DFT results

r²SCAN gives Sc$_{2}$TiFeRh$_{4}$B$_{2}$ (space group P4/mbm) (remark: the magnetic order is undecided) a net magnetic moment μ of 0.0 Bohr magnetons per atom. r²SCAN predicts that CsMnVF$_{6}$ (space group Imma) has a net magnetic moment μ of 0.0 Bohr magnetons per atom. r2SCAN+rVV10 gives Cs2Li2CrSe4 (space group Ibam) a net magnetic moment μ of 0.2 Bohr magnetons per atom. r2SCAN+rVV10 predicts that the cesium thorium uranium selenide Cs₂ThUSe₆ (space group Fm3̄m, no. 225) has a net magnetic moment μ of 0.0 Bohr magnetons per atom. r2SCAN+U predicts that CsV$_{2}$O$_{5}$ (space group P4/n) (remark: the magnetic order is undecided) has a net magnetic moment μ of 0.0 Bohr magnetons per atom. GGA-PBE predicts that Cs2KGdI6 (space group P21/c) has a net magnetic moment μ of 0.7 Bohr magnetons per atom. r²SCAN gives triiron tetraselenide (Fe$_{3}$Se$_{4}$) (space group C2/m) a net magnetic moment μ of 0.0 Bohr magnetons per atom. When it is measured, the saturation moment per atom is 0.0986 μB (ordered NiAs type). GGA-PBE gives Ba$_{2}$YInSe$_{5}$ (space group Cmc2$_{1}$) a net magnetic moment μ of 0.0 Bohr magnetons per atom.